DFT results

rhombohedral lanthanum lutetium oxide (R-3c) / r²SCAN (remark: has imaginary modes) / most negative vibrational frequency of the lattice: -106 cm^-1 / highest phonon frequency ω_max: 663 cm^-1